First-principles data

Calculations on rhombohedral WTiTa2C3 in R3m, no. 160 with DFT (PBEsol) yield a density of states within about 0.2 eV of the Fermi level of 0.492 states/eV per atom, a shear modulus (Hill average) of 131.8 GPa, a Young's modulus (Hill average) of 343.8 GPa, an elastic constant C11 of 488.3 GPa, an elastic constant C12 of 142.2 GPa and an elastic constant C13 of 224.4 GPa.
Calculations on hexagonal Ni3Ti3GeSi2 in P-62m, no. 189 with r2SCAN meta-GGA yield a density of states within about 0.2 eV of the Fermi level of 0.556 states/eV per atom.
Calculations on orthorhombic NiYSi2 in Amm2, no. 38 with vdW-DF3-opt1 yield a density of states within about 0.2 eV of the Fermi level of 0.514 states/eV per atom and a mean Fermi velocity of 3.529 10⁵ m/s.
Calculations on trigonal ordered Sn0.125Si0.875 in P3m1, no. 156 ((0001) in-plane biaxial strain of +3.6%, no out-of-plane cell relaxation) with DFT (PBEsol) yield a density of states within about 0.2 eV of the Fermi level of 0.087 states/eV per atom, an energy relative to the unstrained cell of 32.63 meV/atom and a mean in-plane stress, positive in tension of 6.250 GPa.
With WC, we obtain for hexagonal InFeO3 in P63/mmc (at 6 GPa) (remark: not the ground state) a density of states within about 0.2 eV of the Fermi level of 0.526 states/eV per atom, a spin polarisation near the Fermi level of 38.94 % and a largest spin moment on one atom of 3.766 μB.
Calculations on rhombohedral GaTi2N in R-3m, no. 166 with WC yield a density of states within about 0.2 eV of the Fermi level of 0.433 states/eV per atom and a mean Fermi velocity of 3.154 10⁵ m/s.
With r2SCAN meta-GGA, we obtain for tetragonal NiB in I4_1/amd, no. 141 a density of states within about 0.2 eV of the Fermi level of 0.552 states/eV per atom and an energy relative to the Cmcm structure of 18.06 meV/atom.
Calculations on hexagonal TiSe in P6_3/mmc, no. 194 with HSE06 hybrid DFT yield a density of states within about 0.2 eV of the Fermi level of 0.353 states/eV per atom and a mean Fermi velocity of 2.921 10⁵ m/s.
Calculations on tetragonal InV2 in I4/mmm, no. 139 (uniaxially strained by -1.5% along [001]) with optB88-vdW yield a density of states within about 0.2 eV of the Fermi level of 0.748 states/eV per atom, a mean Fermi velocity of 3.297 10⁵ m/s, an energy relative to the unstrained cell of 1.742 meV/atom and a uniaxial stress, positive in tension of -2.333 GPa.
With r2SCAN meta-GGA, we obtain for rhombohedral AlIn4N2As3 in R3m, no. 160 a density of states within about 0.2 eV of the Fermi level of 0.115 states/eV per atom.
With r2SCAN meta-GGA, we obtain for rhombohedral GaCo3Sc2 in R-3m, no. 166 (uniaxially strained by +0.5% along [1-100]) a density of states within about 0.2 eV of the Fermi level of 1.127 states/eV per atom, an energy relative to the unstrained cell of 0.196 meV/atom and a uniaxial stress, positive in tension of 0.931 GPa.
Calculations on orthorhombic Co2Mn2YLaSb4 in C222, no. 21 with DFT (PBEsol) yield a density of states within about 0.2 eV of the Fermi level of 1.007 states/eV per atom, a spin polarisation near the Fermi level of -49.59 % and a largest spin moment on one atom of 2.937 μB.
With HSE06 hybrid DFT, we obtain for tetragonal Mo3Ti in P4/mmm, no. 123 a density of states within about 0.2 eV of the Fermi level of 0.666 states/eV per atom and a mean Fermi velocity of 6.205 10⁵ m/s.
Calculations on cubic AgLiPtSb in F-43m, no. 216 with AM05 yield a density of states within about 0.2 eV of the Fermi level of 0.281 states/eV per atom and a mean Fermi velocity of 8.616 10⁵ m/s.
With PBEsol+SOC, we obtain for orthorhombic PtCo5 in Cmmm, no. 65 a density of states within about 0.2 eV of the Fermi level of 1.179 states/eV per atom, a largest spin moment on one atom of 1.703 μB and a largest orbital moment on one atom, in size of 0.078 μB.
Calculations on Ru in R-3m with TPSS yield a density of states within about 0.2 eV of the Fermi level of 0.890 states/eV per atom and a mean Fermi velocity of 5.336 10⁵ m/s.
With r2SCAN+SOC, we obtain for Ba2LaZrO6 in C2/m (at 4 GPa) a density of states within about 0.2 eV of the Fermi level of 0.841 states/eV per atom.
Calculations on cubic PdPtTi6 in Pm-3, no. 200 with r2SCAN+SOC yield a density of states within about 0.2 eV of the Fermi level of 1.213 states/eV per atom.
With DFT-LDA, we obtain for tetragonal ZnSrBa in P4/mmm, no. 123 (fixed BaCaZn cell) a density of states within about 0.2 eV of the Fermi level of 0.863 states/eV per atom.
Calculations on tetragonal MoV4C4 in I4/m, no. 87 with DFT-LDA yield a density of states within about 0.2 eV of the Fermi level of 0.513 states/eV per atom.
Calculations on orthorhombic Al2NiMg in Cmcm, no. 63 with N12 yield a density of states within about 0.2 eV of the Fermi level of 0.342 states/eV per atom.
Calculations on rhombohedral ZnZr2C in R-3m, no. 166 with DFT (PBEsol) yield a density of states within about 0.2 eV of the Fermi level of 0.338 states/eV per atom, a mean Fermi velocity of 4.545 10⁵ m/s, a shear modulus (Hill average) of 83.16 GPa, a Young's modulus (Hill average) of 202.7 GPa, an elastic constant C11 of 279.4 GPa and an elastic constant C12 of 64.08 GPa.
With DFT-LDA, we obtain for rhombohedral ZnSi in R-3m, no. 166 (fixed ZnAl cell) a density of states within about 0.2 eV of the Fermi level of 0.382 states/eV per atom.
Calculations on trigonal Pt3SSe3Te2 in P3m1, no. 156 with HSE06+D3(BJ) (remark: doubtful: it relaxed to a cell whose proportions differ from the given one's by over 8%) yield a density of states within about 0.2 eV of the Fermi level of 0.261 states/eV per atom.